Calculations on PdLa4LiO8 (Cmmm) with DFT-r2SCAN yield a theoretical band gap of 0.22 eV.
With DFT-HSE06, we obtain for CoMg2K3F9 (P-3m1) a theoretical band gap of 5.10 eV.
Calculations on CdLiBO3 (P-1) with DFT-HSE06 yield a theoretical band gap of 4.26 eV.
Calculations on Y5PTe5 (C2/m) with DFT-HSE06 yield a theoretical band gap of 0.00 eV.
Calculations on MgTe2O5 (Pbcn) with GW (G₀W₀@r²SCAN) yield a theoretical band gap of 4.09 eV.
With DFT-HSE06, we obtain for WNaCsS4 (P2_1/m) a theoretical band gap of 2.65 eV.
Calculations on Zn2Cu2Ca3As4 (P-3m1) with DFT-r2SCAN yield a theoretical band gap of 0.21 eV.
Calculations on Tl2GeCl4 (I4/mmm) with DFT-HSE06 yield a theoretical band gap of 1.95 eV.
Calculations on Pu2Br2F3 (C2/m) with r²SCAN+U yield a theoretical band gap of 0.84 eV.
With DFT-HSE06, we obtain for TlRu2P4O14 (P-1) a theoretical band gap of 1.05 eV.
With DFT-r2SCAN, we obtain for TiFe6Ga (P4/mmm) a theoretical band gap of 0.00 eV.
With DFT-r2SCAN, we obtain for Zn3Ag13 (Amm2) a theoretical band gap of 0.00 eV.